{"compound": "wurtzite AlN with Ga on 66.7% of the cation sites", "system": "stress-free, one quasi-random Ga32Al16N48 cell", "method": "DFT-HSE06", "remark": "this method missed its lab check", "calculated energy band gap (counting any defect levels) [eV]": 3.96}
{"compound": "an isolated pair of neutral Os and Au atoms", "system": "lowest electronic state found, head-on collision, by centre-of-mass energy", "method": "scalar-relativistic CCSD(T)", "remark": "not checked against measurements; lacks spin-orbit coupling, which matters here; less sure, as one determinant describes the pair poorly", "minimum approach distance at an energy of 1 eV [Å]": 2.033, "minimum approach distance at an energy of 3 eV [Å]": 1.932}
{"compound": "amorphous InGaZnO₄ (a-InGaZnO₄)", "system": "H atom (of a hydroxyl; nearest O at 0.995 and 1.76 Å; its O has Zn at 1.94 Å (which has 4 O), Zn at 1.95 Å (4 O), In at 2.56 Å (4 O)) at interstitial H (charge -1; as a hydroxyl; nearest metals Zn at 2.4 Å, Zn at 2.4 Å, Zn at 2.4 Å, Zn at 2.9 Å and Zn at 3.0 Å)", "method": "LAK on r2SCAN geometries", "remark": "such values missed their lab check, which had only other elements; a learned potential made the glass; metals trap two of the electrons, and in HSE06 such forms are almost never as stable as charge +1; includes a lasting rearrangement of the glass", "quadrupolar coupling C_Q(²H) [MHz]": 0.203, "η_Q": 0.03}
{"compound": "rutile TiO2 with 1 Sn for Ti in 8 formula units", "system": "(110) film clamped to the lattice of MoO2, space group Cm", "method": "HSE06 on r2SCAN+rVV10 geometries", "remark": "not checked against measurements", "calculated energy band gap [eV]": 3.72}
{"compound": "perovskite-type SrTiO₃/CaZrO₃ superlattice with (111) interfaces", "system": "3 and 1 cation planes in turn, stress-free, space group R3, pseudocubic axes a ≤ b ≤ c, single domain at 0 K and fixed strain", "method": "r2SCAN+rVV10 with PBEsol's Born charges and ε∞", "remark": "this method missed its lab check; the cell is polar, so this may be a frozen ferroelectric's response; omits the quantum motion that keeps real SrTiO3 non-polar", "minimum principal static relative permittivity": 66.2, "intermediate principal value of the static permittivity tensor": 75.2, "max. principal static k-value": 75.7}
{"compound": "hydroxylated anatase TiO2(001), with 4.7 terminal OH per nm²", "system": "surface Ti atom (bonded to 5 O, and to N of the adsorbate; 1.5 Å below the adsorbate-free surface's top heavy atom) beside the adsorbed product of the step O-H* + O-Ti(NMe2)3* → (O)2Ti(NMe2)2* + HNMe2 (earlier: Ti(NMe2)4 binds at O-H and loses NMe2 as HNMe2), coverage 0.78 per nm²", "method": "HSE06 ΔSCF on r2SCAN+rVV10 geometries", "remark": "its lab check passed, but had no case like this; the real surface's full reconstruction is left out; the product may have lower forms; less sure, as electrons probably drifted into a level that the hole pulls down; less sure for a transition metal in a compound", "Ti 2p3/2 BE shift from the substrate signal [eV]": -0.50}
{"compound": "MeSH adsorbed on bare β-Mo2N(001)", "system": "coverage 0.69 per nm², intact", "method": "r2SCAN+rVV10", "remark": "the surface is metastable, as it has a lower form; at best metastable, as a reacted form is lower in r2SCAN+rVV10", "Bader net charge on the adsorbed molecule or its fragments [e]": -0.04, "adsorbate-induced work-function shift, Δφ [eV]": -0.39}
{"compound": "amorphous In-Zn mixed oxide with a molar In-to-Zn ratio of 2:1", "system": "O atom (neighbours Zn at 2.09 Å (which has 4 O), In at 2.14 Å (3 O), In at 2.18 Å (6 O), In at 2.26 Å (6 O); 3.02 Å from the defect) at an O vacancy (charge +1; the missing O was bonded to 3 In; nearest metals In at 2.0 Å, In at 2.1 Å, In at 2.9 Å, In at 3.2 Å and In at 3.7 Å)", "method": "LAK on r2SCAN geometries", "remark": "a learned potential made the glass; it may ionize in a larger cell; this form is never the stable one in HSE06", "N_s↑ − N_s↓ in the atom's PAW sphere [electrons]": 0.006, "n_p↑ − n_p↓ within the atomic PAW sphere [electrons]": 0.041}
{"compound": "fragmentation pathway [C₂Cl₄]⁺ → CCl₂CCl + [Cl]⁺ (gas phase)", "system": "parent molecule: tetrachloroethylene", "method": "ωB97M-V//ωB97X-D3(BJ)", "remark": "not checked against measurements", "E_diss at 0 K [eV]": 7.79}
{"compound": "SiF₂(OH)⁻ formation through loss of neutral OH in DEA to gaseous SiF₂(OH)₂", "method": "r2SCAN-D4//ωB97X-D3(BJ)", "remark": "not checked against measurements", "thermochemical threshold E_th(0 K) [eV]": 3.88}
{"compound": "isolated neutral Pd–Hf atom pair", "system": "collision: head-on, energy: CM frame, electronic state: lowest found", "method": "scalar-relativistic MP2", "remark": "not checked against measurements; lacks spin-orbit coupling, which matters here; far from CCSD(T), as second order isn't enough", "minimum approach distance at an energy of 1 eV [Å]": 1.740, "minimum approach distance at an energy of 3 eV [Å]": 1.685, "minimum approach distance at an energy of 10 eV [Å]": 1.562}
{"compound": "PtAl", "space_group": "P213", "system": "interstitial Pt", "method": "DFT-r2SCAN", "remark": "this method missed its lab check on diffusion in compounds", "E_m [eV]": 0.94, "activation enthalpy of diffusion, ΔH_f + ΔH_m, at stoichiometry and 300 °C [eV]": 5.08}
{"compound": "amorphous In-Ga mixed oxide with a molar In-to-Ga ratio of 1:5", "system": "O atom (bonded to 3 Ga; 2.62 Å from the defect) at an O vacancy holding two H (charge 0; as two H on metals; the missing O was bonded to 3 Ga; nearest metals Ga at 2.0 Å, Ga at 2.0 Å, Ga at 2.5 Å, Ga at 3.2 Å and Ga at 3.6 Å)", "method": "HSE06 on r2SCAN geometries", "remark": "such values missed their lab check; a learned potential made the glass; the sign means little, as η is near 1", "¹⁷O quadrupolar coupling constant C_Q [MHz]": 3.94}
{"compound": "SiIN(C(CH₃)(NCH(CH₃)₂))(CH(CH₃)₂) adsorbate on the Ni/Si-terminated NiSi(111) slab", "method": "RPBE//rev-vdW-DF2", "remark": "the same calculation in rev-vdW-DF2 missed its lab check; the surface itself rearranges", "formation energy w.r.t. CH₄(g), NH₃(g), SiH₄(g), HI(g) and H₂(g) [eV]": 7.88}
{"compound": "dried amorphous SiO₂ surface exposing strained Si sites (free OH density 1.4 nm⁻²)", "system": "reaction O-H* + PH3 → O-PH2* + H2, 1.45 nm² slab cell, gas phase at 10 Pa", "method": "transition-state theory on optB88-vdW//r2SCAN+rVV10", "remark": "r2SCAN+rVV10 missed its lab check on sticking probabilities; one patch of a glass that a learned potential made; other bonds change too; the slab has a lower form; with estimated vibrations", "log10 k_fwd (k_fwd in s⁻¹, adsorbed reactant) at 250 °C": -17.6}
{"compound": "HfSiO₄", "space_group": "I4₁/amd", "system": "point defect V_Si, charge -3, spin 1/2, about Cs symmetry, nucleus: Hf with 8 O at 1.97 to 2.42 Å, 2.13 Å from the atom with the most spin", "method": "PBEsol on HSE06 geometries", "remark": "this charge is never the stable one; the isotropic part lacks core polarization", "¹⁷⁷Hf isotropic hyperfine parameter a_iso [MHz]": 2.63, "¹⁷⁷Hf dipolar HFC A_dip (A∥ = A_iso + 2A_dip) [MHz]": 1.58}
{"compound": "acid ionization [ZrF(OH)₃(H₂O)₂](aq) ⇌ H⁺(aq) + [ZrF(OH)₄(H₂O)]⁻(aq)", "method": "ωB97M-V/SMD//B3LYP-D4 with no outer waters and a literature proton hydration energy", "remark": "this method missed its lab check; the method's mean absolute error on like measurements is 4.1 log units", "−log₁₀ K_a (T = 25 °C)": 7.4, "standard-state reaction Gibbs free energy (25 °C) [kJ/mol]": 42.4}
{"compound": "Pd₃Bi", "space_group": "Pmma", "system": "r2SCAN-relaxed structure, c < b < a", "method": "r2SCAN+SOC + Boltzmann transport with a constant relaxation time", "remark": "the same calculation in r2SCAN missed its lab check on Hall coefficients for a constant mean free path; a component's sign depends on the scattering that is assumed", "ordinary low-field Hall coefficient R_H for B ∥ a at 295 K (negative for electrons) [×10⁻¹⁰ m³/C]": 1.80, "normal Hall coefficient at 295 K (low field along b, negative for n-type conduction) [×10⁻¹⁰ m³/C]": -7.63, "normal Hall coefficient at 295 K in a weak magnetic field parallel to c (negative for n-type conduction) [×10⁻¹⁰ m³/C]": -0.113, "295 K ordinary Hall coeff. (low field, avg. over directions, − for electrons, + for holes) [×10⁻¹⁰ m³/C]": -1.98}
{"compound": "gas-phase dissociation Pt(MeCp)⁺ → Pt⁺ + MeCp", "method": "ωB97M-V//ωB97X-D3(BJ)", "remark": "not checked against measurements; far from the other functionals", "E_diss at 0 K [eV]": 4.31}
{"compound": "gaseous SiMe2F(NHSiMe3)", "system": "name: fluorodimethyl(trimethylsilylamino)silane", "method": "binary-encounter-Bethe (BEB) theory on Hartree-Fock orbitals with an ωB97M-V threshold", "remark": "not checked against measurements", "Maxwell-averaged electron ionisation rate coefficient ⟨σv⟩ at T_e = 2 eV [m³/s]": 3.4e-16, "Maxwell-averaged electron ionisation rate coefficient ⟨σv⟩ at T_e = 3 eV [m³/s]": 3.2e-15, "Maxwell-averaged electron ionisation rate coefficient ⟨σv⟩ at T_e = 5 eV [m³/s]": 2.4e-14, "Maxwell-averaged electron ionisation rate coefficient ⟨σv⟩ at T_e = 10 eV [m³/s]": 1.4e-13}
{"compound": "MgZnO₂", "space_group": "Pmc2₁", "system": "point defect Sc_Mg, ordered alloy, at the chemical-potential limit that minimizes the defect formation energy, μ_Sc = -4.73 eV and μ_Mg = -2.66 eV referenced to the elements", "method": "r2SCAN with HSE06 band edges", "remark": "the host itself is unstable; the chemical potentials are unsure; not checked against measurements", "ΔE_f(q = +1) with the Fermi energy at the VBM [eV]": -2.65, "defect formation energy at mid-gap [eV]": -0.71}
{"compound": "interface-adjacent O vacancy for o-Hf₀.₅Zr₀.₅O₂(100) on a-SiO₂", "system": "5.0 Å into the amorphous SiO2 from interface 1, total charge 0, reaction: Si-Si + H2O → Si-OH + H-Si", "method": "HSE06 + transition-state theory with a kT/h prefactor", "remark": "one path at one site in one model; may include a change elsewhere in the stack; the products have a lower arrangement; not checked against measurements", "log10 of the reverse-reaction rate per second with zero-point vibrational energy correction, 125 °C": -17.6, "log10 of the reverse-reaction rate per second with zero-point vibrational energy correction, 400 °C": -4.9}
{"compound": "the aqueous cleavage of the Ga-O bond of [Ga(OH)3-OSi(OH)3]⁻ (a cluster model of a silicate of Ga) by acid hydrolysis with H3O⁺", "system": "3 further explicit waters, etchant at 1 mol/L, hydrolysis", "method": "ωB97M-V/SMD//B3LYP-D4", "remark": "this method missed its lab check; includes the metal's uptake of water; the metal may hold too few waters; forms with a further bridge, which can be much lower, were left out", "free energy of the pre-reaction complex with respect to the isolated reactants at 25 °C [kJ/mol]": -24.9, "G(TS) − ΣG(isolated reactants) for Ga–O bond cleavage at 25 °C [kJ/mol]": 7.8, "ΔG(separated reactants → product complex) at 25 °C [kJ/mol]": -6.8}
{"compound": "bixbyite In₂O₃", "system": "Fᵢ-Hᵢ, charge +1, spin 1/2, about C1 symmetry, nucleus: O with 4 In at 2.09 to 2.40 Å, 2.45 Å from the atom with the most spin", "method": "DFT-HSE06", "remark": "the defect's images may have set the spin's place", "N_p↑ − N_p↓ in the atom's PAW sphere [electrons]": 0.364}